{"formula": "adsorbed HN(CH3)2 on Mo(321)", "xc": "rev-vdW-DF2", "smallest bond length between N of the adsorbate and Mo of the surface [Å]": 2.29, "C-N bond length of the adsorbed species [Å]": 1.48}
{"formula": "SiMe3(NHSiMe3) adsorbed on bare β-Mo2N(001)", "case": "coverage 0.69 per nm², intact", "xc": "rev-vdW-DF2", "remark": "the surface is metastable, as it has a lower form; at best metastable, as a reacted form is lower in r2SCAN+rVV10", "shortest N_ads–Mo_surf bond distance [Å]": 2.49}